First-principles data

RPBE gives diffusion of the Co self-interstitial along the coincidence interface of B20 CoSi(001) with Ru(0001) (matched at 5:15 surface cells, rotated by 11.6°, Ru strained by 2.5% and -1.4%) (remark: the same calculation in r2SCAN missed its lab check; an idealized interface; the defect's lowest form includes an antisite, and might come apart; not relaxed in its magnetic state; the interface was relaxed in a higher electronic state) a segregation energy relative to the same defect in bulk CoSi (negative = favourable) of -2.62 eV.
DFT-PBEsol predicts that diffusion of the Co vacancy along the coincidence interface of B20 CoSi(001) with bcc Ta(110) (6:15 coincidence cell, rotation angle 1°, Ta strained by 2.7% and -3.2%) (remark: the same calculation in r2SCAN missed its lab check; an idealized interface; not relaxed in its magnetic state; the interface was relaxed in a higher electronic state) has a segregation energy relative to the same defect in bulk CoSi (negative = favourable) of -0.78 eV.
DFT-PBEsol gives diffusion of the Co self-interstitial along the coincidence interface of B20 CoSi(001) with N-terminated TiN(111) (6:15 coincidence cell, rotation angle 0°, TiN strained by 1.5% and -2.4%) (remark: the same calculation in r2SCAN missed its lab check; an idealized interface; not relaxed in its magnetic state; the interface was relaxed in a higher electronic state) a segregation energy relative to the same defect in bulk CoSi (negative = favourable) of -4.99 eV.